Computed values

Compound & Symmetry & System & Theory & Remark & Result \\
\hline
TiAgAl5 & Cm & - & r2SCAN+rVV10 & - & theoretical electronic band gap 0.00 eV \\
rhombohedral Sn3Se4 & R-3m & - & r2SCAN & - & density of states N(E) averaged over approximately EF ± 0.2 eV 0.396 states/eV per atom \\
UNiSb2 & P4/nmm & - & PBEsol & - & mean atomic volume 20.5 Å³/atom \\
AlB2-type TiB2 & - & substitutional Ir impurity at the Ti site (Ir_Ti), substituted fraction x = 1/8 & LDA & - & density of states N(E) averaged over approximately EF ± 0.4 eV 0.248 states/eV per atom \\
Ni6BSn2 & Fm-3m & (111) surface, 4.3 Å film & HSE06 & doubtful: it includes the strain energy of another functional's geometry & surface formation energy 1.49 J/m^2 \\
cubic NpO2 & Fm-3m & substitutional Ta impurity at the Np site (Ta_Np), substituted fraction x = 1/8 & r2SCAN & - & total magnetization of the cell 22 μ_B; maximum local spin moment 2.802 μ_B \\
tetragonal La5Cu4Zn & P4/mmm & - & HSEsol & - & density of states N(E) averaged over approximately EF ± 0.2 eV 0.715 states/eV per atom \\
Heusler ScPd2Sn & - & - & LDA & - & density of states N(E) averaged over approximately EF ± 0.4 eV 0.489 states/eV per atom \\
orthorhombic ordered Mg0.5Hg0.5S(110) surface & Pmc21 & film 10.6 angstroms in thickness & v2-sregTM & - & CBM depth below vacuum 4.30 eV \\
orthorhombic Mg3LaY2Ag3 & Amm2 & - & r2SCAN & - & mean atomic volume 24.4 Å³/atom \\
VCo & Pm-3m & - & HSEsol & - & magnetization M 1.00 μ_B/atom \\
TaVCrC2 & R3m & (11-20) surface, 8.9 Å film & WC & - & magnetization M 0.14 μ_B/atom \\
monoclinic MnNi2S6 & C2/m & ultrathin sheet, 1L & r2SCAN & - & magnetization M 0.33 μ_B/atom \\
YO2 & C2/m & (010) surface, 5.6 Å film & r2SCAN & - & theoretical lowest direct bandgap 2.949 eV \\
trigonal TlNiGaF6 & P312 & neutral Ni self-interstitial (Ni_i), supercell of 27 atoms & BEEF-vdW & - & total magnetization of the cell 6 μ_B; maximum local spin moment 1.648 μ_B \\
tetragonal Sc2CoAl8 & P4/mmm & - & optB86b-vdW & - & density of states N(E) averaged over approximately EF ± 0.4 eV 0.331 states/eV per atom \\